| compound | symmetry | system | functional | remark | surface energy γ [J/m^2] |
|---|---|---|---|---|---|
| tetragonal LaPd2GeSb (110) | P4/nmm, #129 | slab thickness = 6.7 Å | PET-OMat-S (machine-learned potential) | - | 0.91 |
| cubic W-Mo compound WMo (111) | Fd-3m, #227 | slab thickness = 10.9 Å | EAM (force field) | - | 3.30 |
| tetragonal magnesium nickel phosphide MgNiP (100) | P4/nmm, #129 | slab thickness = 9.4 Å | PBEsol | - | 1.22 |
| Sc2PAs | R-3m | (11-20) surface, 3.8 Å film | SCAN+rVV10 | doubtful: it includes the strain energy of another functional's geometry | 1.40 |
| monoclinic Pt-Pd-Zn compound Pt2Pd3Zn2 (100) | C2/m, #12 | slab thickness = 4.4 Å | MACE-MPA-0 (machine-learned potential) | - | 1.52 |
| Co3Zn | R-3m | (10-10) surface, 4.3 Å film | PBEsol | - | 2.30 |
| IrB | Pnma | (010) surface, 5.7 Å film | HSEsol | doubtful: it includes the strain energy of another functional's geometry | 2.60 |
| orthorhombic Sr-Ca-Pd-Ga compound SrCaPdGa (010) | Amm2, #38 | slab thickness = 10.9 Å | HSE06 | doubtful: it includes the strain energy of another functional's geometry | 0.71 |
| hexagonal lanthanum manganese tin germanide LaMn6Sn4Ge2 (10-11) | P6/mmm, #191 | slab thickness = 8.1 Å | r2SCAN | doubtful | 0.90 |
| tetragonal Mg-Pt-Cu compound Mg4Pt5Cu (101) | P4/mmm, #123 | slab thickness = 11.6 Å | MACE-MPA-0 (machine-learned potential) | - | 1.69 |
| stannite Cu2HgSiTe4 (100) | - | slab thickness = 12.2 Å | SevenNet-0 (machine-learned potential) | - | 0.34 |
| tetragonal Ca-La-Y compound Ca2LaY (110) | P4mm, #99 | slab thickness = 7.9 Å | r2SCAN | - | 0.66 |
| monoclinic Cd2P3I (010) | C2/c, #15 | slab thickness = 9.3 Å | HSE06 | - | 0.73 |
| trigonal Ta-W-Mo compound Ta3W2Mo (11-20) | P3m1, #156 | slab thickness = 9.1 Å | PET-OMat-S (machine-learned potential) | - | 2.66 |
| tetragonal lanthanum copper gold germanide LaCuAuGe2 (100) | I-4m2, #119 | slab thickness = 6.4 Å | PBEsol | - | 1.32 |
| rhombohedral Ba-Pd-Ga-Al compound Ba2Pd6GaAl (11-20) | R-3, #148 | slab thickness = 13.3 Å | PBEsol | - | 1.15 |
| Ti2Mo3 | R-3m | (11-20) surface, 13.2 Å film | BEEF-vdW | doubtful: it includes the strain energy of another functional's geometry | 2.44 |
| tetragonal Zr-Ni-Ag compound Zr2Ni2Ag (101) | P4/mbm, #127 | slab thickness = 8.9 Å | PBEsol | - | 2.08 |
| B11 TiAu (100) | - | slab thickness = 9.9 Å | r2SCAN+SOC | - | 2.03 |
| monoclinic Ba-Pt-Ag compound Ba4PtAg2 (110) | C2/m, #12 | slab thickness = 9.0 Å | HSE12s | doubtful: it includes the strain energy of another functional's geometry | 0.49 |
| CaMgY2 | P4/mmm | (110) surface, 5.3 Å film | vdW-DF3-opt2 | doubtful: it includes the strain energy of another functional's geometry | 0.82 |
| orthorhombic Ru-Ga-Al compound Ru3Ga2Al (010) | Cmmm, #65 | slab thickness = 12.7 Å | PBEsol | - | 2.05 |
| tetragonal Mg-Ga compound Mg8Ga (001) | I4/mmm, #139 | slab thickness = 6.6 Å | HSE06 | doubtful: it includes the strain energy of another functional's geometry | 0.77 |
| Y6Bi3TeSe2 | C2/m | (010) surface, 19.2 Å film | PET-OMat-S (machine-learned potential) | - | 0.85 |
| hexagonal rhenium oxide ReO3 (10-10) | P6/mmm, #191 | slab thickness = 6.2 Å | vdW-DF-cx | doubtful: it includes the strain energy of another functional's geometry | 1.14 |
| La3Au2As4 | C2/m | (010) surface, 8.4 Å film | HSE06 | doubtful: it includes the strain energy of another functional's geometry | 0.87 |
| Rb2MgClBr3 | Immm | (100) surface, 5.0 Å film | r2SCAN | - | 0.18 |
| Sc4C2SbTe | P-6m2 | (11-20) surface, 8.6 Å film | PET-MAD-S 1.6 (machine-learned potential) | - | 1.32 |
| orthorhombic cadmium mercury sulfide CdHgS2 (010) | Pmc2_1, #26 | slab thickness = 14.3 Å | vdW-DF3-opt2 | doubtful: it includes the strain energy of another functional's geometry | 0.31 |
| tetragonal Rb4OBr2 (100) | I4/mmm, #139 | slab thickness = 8.1 Å | HSE06 | - | 0.16 |
| rhombohedral gold tin antimonide Au2SnSb (11-20) | R-3m, #166 | slab thickness = 6.1 Å | PET-OMAD-S (machine-learned potential) | - | 0.64 |
| Heusler ScNi2Al (110) | - | slab thickness = 8.5 Å | r2SCAN+rVV10 | - | 1.82 |